First-principles data

Zr5Sn3 (P6_3/mcm, #193) by PET-OMat-S (machine-learned potential) -> polycrystalline shear modulus in the Voigt-Reuss-Hill approximation 48.15 GPa, Hill Young's modulus E_H 124.5 GPa, C11 179.2 GPa, C12 98.22 GPa, C13 40.38 GPa, C33 187.9 GPa
ordered Cd0.75Zn0.25Te0.5Se0.5 (Cmm2, #35), +0.75% [010] uniaxial strain by B3LYP -> theoretical band gap 1.88 eV